Simulation summary

Crystal; Case; Functional; Remark; Apparent activation energy relative to the gas-phase reactant [eV]
elementary step HCOOH* → HCO* + OH* over Ru(0001) in the presence of 5.9 preadsorbed CH₃ species per nm²; 1.02 nm² cell; optB88-vdW//rev-vdW-DF2; "the same calculation in rev-vdW-DF2 missed its lab check on clean surfaces' barriers; any barrier to entering the layer is left out"; -0.65